Computed values

The (11$\bar{2}$) surface of BaTi$_{6}$O$_{13}$ (barium hexatitanate) (space group P$\bar{1}$) was studied in r2SCAN, where its surface energy γ equals 0.8 J/m^2. ordered GaTe$_{0.5}$S$_{0.5}$ (space group P$\bar{6}$m2) was studied in r2SCAN+rVV10, where its volume per atom equals 26 Å^3/atom. Within r2SCAN, the (10$\bar{1}$1) surface of SrCd$_{2}$As$_{2}$ (space group P$\bar{3}$m1) is found to have a surface energy γ of 0.5 J/m^2. The (110) surface of K$_{2}$SnBi (space group Pbcm) was studied in r2SCAN+rVV10, where its E$_{vac}$ − E$_{F}$ equals 1.9 eV.